Compound & Symmetry & Case & Theory & Remark & Result \\
\hline
Ga4AlP5 & Imm2, #44 & - & PBE & - & reciprocal of the direction-averaged inverse hole effective mass 0.230 m_0 \\
Mg2SnSiO6 & R3, #146 & - & mBJ & - & reciprocal of the direction-averaged inverse hole effective mass 2.610 m_0 \\
WTeO6 & P4mm, #99 & - & revPBE & doubtful & reciprocal of the direction-averaged inverse hole effective mass 1.628 m_0 \\
GeSc2Se2Te2 & I-4m2 & - & mBJ & - & reciprocal of the direction-averaged inverse hole effective mass 0.230 m_0 \\
Sc2InAlO6 & R3, #146 & ε_biax = -2% in the (0001) plane & r2SCAN & doubtful & reciprocal of the direction-averaged inverse hole effective mass 2.538 m_0 \\
yttrium niobate (YNbO4) & P-4m2, #115 & under 5 GPa & PBEsol & - & reciprocal of the direction-averaged inverse hole effective mass 1.319 m_0 \\
Pb3CdS4 & Pmmm, #47 & - & revPBE & doubtful: the gap is so narrow that the bands may be inverted & reciprocal of the direction-averaged inverse hole effective mass 0.138 m_0 \\
Cd3InScO6 & R3m & at 10 GPa & PBEsol & - & reciprocal of the direction-averaged inverse hole effective mass 1.152 m_0 \\
SiGe & C2/m & +1.5% biaxial strain in the (100) plane & GFN1-xTB (tight binding) & doubtful: the gap is so narrow that the bands may be inverted & reciprocal of the direction-averaged inverse hole effective mass 0.157 m_0 \\
SiGe3C4 & P-43m, #215 & ε_[001] = -1%, uniaxial & PBEsol & - & reciprocal of the direction-averaged inverse hole effective mass 0.508 m_0; E(ε) − E(0) 1.024 meV per atom; σ (uniaxial, tension positive) -2.740 GPa \\
platinum diselenide (PtSe2) & - & 2D slab, in-plane uniaxial ε = +1.2%, ⊥ shortest lattice translation & GLLB-SC & - & reciprocal of the direction-averaged inverse hole effective mass 1.441 m_0 \\
CdMg5Te6 & C2 & +1% uniaxial strain along [010] & r2SCAN & - & reciprocal of the direction-averaged inverse hole effective mass 0.640 m_0 \\